Computed values

With HSE06, we obtain for the Ta<sub>Nb</sub> defect in trigonal NbSi<sub>4</sub>C<sub>5</sub> in P3m1 (1 of 7 replaced) (remark: doubtful: the cells may differ in a second way, such as a distortion that only some of them made, so their differences needn't come from the stated change) a density of states within about 0.4 eV of the Fermi level of 0.129 states/eV per atom.